Simulation summary

Crystal  Symmetry  Theory  Remark  B0 [GPa]
RuNi2Si3  P4/mmm  MACE-MPA-0 (machine-learned potential)  -  218
AuIrTi₄  No. 123  DFT (PBEsol)  -  168
ZnAgGe  No. 216  hybrid DFT (HSE06)  -  71
NbP₄  No. 15  DFT (PBEsol)  -  129
PbSrNa₂I₆  No. 146  MACE-MPA-0 (machine-learned potential)  -  15
GaRh₂Ta  No. 123  DFT (PBEsol)  -  240
GaWCN  P3m1  PET-OMat-S (machine-learned potential)  -  183
ordered YSb₀.₅As₀.₅  No. 123  PET-OMAD-S (machine-learned potential)  -  76
CsKSb2O4  C2  SevenNet-l3i5+D3(BJ) (machine-learned potential)  doubtful: it relaxed to a cell whose proportions differ from the given one's by over 8%  21
Ir₄Nb  No. 87  HISS  -  366
Sn₂Mo₃V₃  No. 155  DFT (PBEsol)  -  209
AlGa₂BAs₄  No. 156  PET-OMat-S (machine-learned potential)  -  71
TaSrNO₂  No. 108  PET-OMAD-S (machine-learned potential)  -  147
Au4PdSn3  Pmm2  PET-MAD-S 1.6 (machine-learned potential)  -  87
InBa₃O₄F  No. 140  SevenNet-l3i5 (machine-learned potential)  -  68
Sn₂Pd₂AuSb  No. 166  DFT (PBEsol)  -  93
Ba2GaO3Cl  P4/nmm  MACE-MPA-0 (machine-learned potential)  -  63
Ir₂SbAsSe₂  No. 4  MACE-MPA-0 (machine-learned potential)  -  152
SiGe3S8  P1  rVV10  -  19
GaRh₂CaGe  No. 107  DFT (PBEsol)  -  110
Co₂MoHf₂Ta  No. 42  SevenNet-l3i5 (machine-learned potential)  -  192
HfGe₂SiO₈  No. 119  DFT (PBEsol)  -  194
PbZn₂AuCa  No. 107  DFT (PBEsol)  -  56
B₅N₃PAs  No. 44  GFN1-xTB (tight binding)  -  260
Sr₄S₃O  No. 12  DFT (PBEsol)  -  55
TiHf₂S₂Se₄  No. 12  rVV10  -  37
GaZr₂Sb₃  No. 115  PET-MAD-S 1.6 (machine-learned potential)  -  84
CaBO₃  No. 1  MACE-MPA-0 (machine-learned potential)  -  59
CuScLaSi₂  No. 119  DFT (PBEsol)  -  93
GeZr4S3Se7  P3m1  SevenNet-l3i5+D3(BJ) (machine-learned potential)  -  35
AlNi₂Ta  No. 123  PET-OMat-S (machine-learned potential)  -  180
PbCdLi₂Br₆  No. 146  optB88-vdW  -  25